Computed values

- WMo₂S₂Se₄ (P3m1, #156): LDA (remark: doubtful: it includes the strain energy of another functional's geometry) formation energy per atom -0.8 eV atom⁻¹
- YCoIn (C2/m, #12): r²SCAN formation energy per atom -0.3 eV atom⁻¹
- Na2Zn2SbAs (P-4m2): r²SCAN formation energy per atom -0.3 eV atom⁻¹
- HfSnPt₂S₈ (P2/m, #10): r2SCAN+rVV10 formation energy per atom -0.8 eV atom⁻¹
- La₃TiSb₅ (P6₃/mcm, #193): PBEsol formation energy per atom -1.0 eV atom⁻¹
- FeCu2Al4 (R3m): optB88-vdW (remark: doubtful: it includes the strain energy of another functional's geometry) formation energy per atom -0.2 eV atom⁻¹
- ordered AlP₀.₂As₀.₄Sb₀.₄ (I-4m2, #119): rSCAN formation energy per atom -0.5 eV atom⁻¹
- Y₅ScIr₃Pd₃ (Imm2, #44): r²SCAN formation energy per atom -0.9 eV atom⁻¹
- ordered In₀.₈Ga₀.₂As₀.₁P₀.₁Sb₀.₈ (C222, #21): MACE-MPA-0 (machine-learned potential) formation energy per atom -0.1 eV atom⁻¹
- CuNb2O6 (P42/mnm): HSE06 formation energy per atom -2.2 eV atom⁻¹
- Fe₃Zn (R-3m, #166): PBEsol formation energy per atom 0.1 eV atom⁻¹
- Nb₂Re₇ (P-3m1, #164): r²SCAN formation energy per atom 0.0 eV atom⁻¹
- LiSbO₂ (P2₁/m, #11): rev-vdW-DF2 formation energy per atom -1.7 eV atom⁻¹
- In₄Ga₂AlP₇ (R3m, #160): SCAN+rVV10 (remark: doubtful: it includes the strain energy of another functional's geometry) formation energy per atom -0.4 eV atom⁻¹
- ordered Cs₀.₅Li₀.₅Sn₂Cl₅ (I422, #97): r2SCAN+rVV10 (remark: doubtful: it includes the strain energy of another functional's geometry) formation energy per atom -1.4 eV atom⁻¹
- ZrCu₂Sn (P6₃/mmc, #194): PBEsol formation energy per atom -0.3 eV atom⁻¹
- BaSrMgH₆ (P3m1, #156): PET-MAD-S 1.6 (machine-learned potential) formation energy per atom -0.5 eV atom⁻¹
- CaAgBi (P-6m2, #187): r²SCAN formation energy per atom -0.6 eV atom⁻¹
- ordered SrMgSi₀.₅Sn₀.₅ (P2₁/m, #11): PBEsol formation energy per atom -0.5 eV atom⁻¹
- CaTiP₂O₈ (C2/m, #12): PBEsol formation energy per atom -2.8 eV atom⁻¹
- Cd7S6Te (R-3m): PET-MAD-S 1.6 (machine-learned potential) formation energy per atom -0.7 eV atom⁻¹
- Pb₅HgSe₆ (C2/m, #12): HSE06 formation energy per atom -0.5 eV atom⁻¹
- LaSiO (R-3m, #166): PBEsol formation energy per atom -2.2 eV atom⁻¹
- Co₂P (I4/mmm, #139): r²SCAN formation energy per atom -0.5 eV atom⁻¹; vs observed: Co2P (Pnma): formation enthalpy = -45 kcal/mol (298 K)
- K₂YBiS₄ (P2/m, #10): AM05 formation energy per atom -1.4 eV atom⁻¹
- RhSb₃Se₃S₅ (Cm, #8): HSE06 (remark: doubtful: it includes the strain energy of another functional's geometry) formation energy per atom -0.2 eV atom⁻¹
- LiReO₄ (I4₁cd, #110): MACE-MPA-0+D3(BJ) (machine-learned potential) formation energy per atom -2.0 eV atom⁻¹; vs observed: LiReO4 (phase not stated): formation enthalpy = -1060.4 kJ/mol (298.15 K)
- CrPt12Zn3 (P4/mmm): PBEsol formation energy per atom -0.3 eV atom⁻¹
- TiSnPt₁₀P₂ (I4/mmm, #139): LAK (remark: doubtful: it includes the strain energy of another functional's geometry) formation energy per atom -0.5 eV atom⁻¹
- KInI3 (R-3): r²SCAN formation energy per atom -1.2 eV atom⁻¹
- LaPt₂Ge₂ (P4/nmm, #129): r²SCAN formation energy per atom -1.1 eV atom⁻¹
- Y₂IrZn (P4/mmm, #123): PBEsol formation energy per atom -0.6 eV atom⁻¹